DFT results

* Ca3PN(110) on Ca4As2O(001): r²SCAN+rVV10 ideal work of separation 1.07 J m⁻², d_min (film–substrate) 2.43 Å, dipole potential step across the interface -1.35 eV